DFT results

Compound; System; Theory; Remark; Result
V_O near the a-SiO₂/1L-MoS₂ interface; 4.5 Å into the amorphous SiO2 from interface 1, total charge 0, reaction: Si-Si + H2 → Si-H + H-Si; RPBE + transition-state theory with a kT/h prefactor; "one path at one site in one model; may include a change elsewhere in the stack; not checked against measurements"; "log10 of the ZPE-corrected forward rate constant in s⁻¹ at 125 °C -23.6; log10 of the ZPE-corrected forward rate constant in s⁻¹ at 400 °C -8.4; base-10 logarithm of the reverse rate constant (s⁻¹) including zero-point energy at 125 °C -21.2; base-10 logarithm of the reverse rate constant (s⁻¹) including zero-point energy at 400 °C -7.0"
dangling-bond center on nitrogen bonded to two silicon atoms in the interfacial region of SiO₂ on Si₃N₄; 6.6 Å into the amorphous Si3N4 from interface 2, total charge 0, reaction: N-H → bare N + H on a nearby anion; r²SCAN + transition-state theory with a kT/h prefactor; "one path at one site in one model; not checked against measurements"; "log10 of the ZPE-corrected forward rate constant in s⁻¹ at 125 °C -5.8; log10 of the ZPE-corrected forward rate constant in s⁻¹ at 400 °C 2.1"
V_O near the SiO₂/4H-SiC interface, polar (0001) and (000-1) faces; 3.5 Å into the amorphous SiO2 from interface 1, the Si face, (0001), of 4H-SiC against SiO2, total charge 0, reaction: Si-Si + NH3 → Si-NH2 + H-Si; HISS + transition-state theory with a kT/h prefactor; "one path at one site in one model; the bonds that change differ from those named; more than one step, with one saddle converged; not checked against measurements"; "log10 of the ZPE-corrected forward rate constant in s⁻¹ at 125 °C -36.0; log10 of the ZPE-corrected forward rate constant in s⁻¹ at 400 °C -15.8; base-10 logarithm of the reverse rate constant (s⁻¹) including zero-point energy at 125 °C -44.7; base-10 logarithm of the reverse rate constant (s⁻¹) including zero-point energy at 400 °C -20.9"
normal Hf-O bond near the interface of (001) monoclinic HfO₂ on amorphous SiO₂; 0.1 Å into the monoclinic HfO2 from interface 2, total charge 0, reaction: among the atoms of Hf-O + H2, a step that breaks Si-O and H-H and forms Si-H, Si-O and O-H; HISS + transition-state theory with a kT/h prefactor; "one path at one site in one model; a more direct path may be much lower; not checked against measurements"; "log10 of the ZPE-corrected forward rate constant in s⁻¹ at 125 °C -17.5; log10 of the ZPE-corrected forward rate constant in s⁻¹ at 400 °C -4.8; base-10 logarithm of the reverse rate constant (s⁻¹) including zero-point energy at 125 °C 2.4; base-10 logarithm of the reverse rate constant (s⁻¹) including zero-point energy at 400 °C 6.9"
a regular Si-O bond near the interface of Al2O3 on 4H-SiC(0001); 0.0 Å into the amorphous Al2O3 from interface 1, the Si face, (0001), of 4H-SiC against Al2O3, total charge 0, reaction: Si-O + H2 → Si-H + H-O; r²SCAN+rVV10 + transition-state theory with a kT/h prefactor; "one path at one site in one model; not checked against measurements"; "log10 of the ZPE-corrected forward rate constant in s⁻¹ at 125 °C -17.8; log10 of the ZPE-corrected forward rate constant in s⁻¹ at 400 °C -5.0; base-10 logarithm of the reverse rate constant (s⁻¹) including zero-point energy at 125 °C -0.4; base-10 logarithm of the reverse rate constant (s⁻¹) including zero-point energy at 400 °C 5.3"
threefold-coordinated Si atom with one dangling bond and three Si neighbours, near the interface between HfO₂ and Si(001); 0.6 Å into the Si from interface 1, the upper (001) face of Si against HfO2, total charge 0, reaction: Si-H + H2O → Si-OH + H2; r²SCAN+rVV10 + transition-state theory with a kT/h prefactor; "one path at one site in one model; not checked against measurements"; "log10 of the ZPE-corrected forward rate constant in s⁻¹ at 125 °C -7.1; log10 of the ZPE-corrected forward rate constant in s⁻¹ at 400 °C 1.3; base-10 logarithm of the reverse rate constant (s⁻¹) including zero-point energy at 125 °C -6.4; base-10 logarithm of the reverse rate constant (s⁻¹) including zero-point energy at 400 °C 1.7"
vacant oxygen site near the boundary between (001)-oriented SnO and its amorphous Al₂O₃ overlayer; 2.7 Å into the amorphous Al2O3 from interface 1, total charge +1, reaction: H in the O vacancy → the vacancy + H on a nearby anion; r²SCAN+rVV10 + transition-state theory with a kT/h prefactor; "one path at one site in one model; not checked against measurements"; "log10 of the ZPE-corrected forward rate constant in s⁻¹ at 125 °C -15.1; log10 of the ZPE-corrected forward rate constant in s⁻¹ at 400 °C -3.4"
dangling bond of O3≡Si• type near the SiO₂/Si₀.₅Ge₀.₅(001) interface (Si₀.₅Ge₀.₅ strained to Si); 3.6 Å into the amorphous SiO2 from interface 2, total charge 0, reaction: Si-H + HCl → Si-Cl + H2; r²SCAN + transition-state theory with a kT/h prefactor; "one path at one site in one model; not checked against measurements"; "log10 of the ZPE-corrected forward rate constant in s⁻¹ at 125 °C -6.0; log10 of the ZPE-corrected forward rate constant in s⁻¹ at 400 °C 2.0"